DFT results

Compound, Symmetry, Functional, Calculated band gap [eV]
KMgI3, P6_3/m, HSE06, 4.3
Lu5Ga3O12, P-1, HSE06, 5.6
MgSnP2, I-42d, HSE06 with spin-orbit coupling, 2.1
Ra2P2PoS5, P1, r2SCAN+D4, 2.2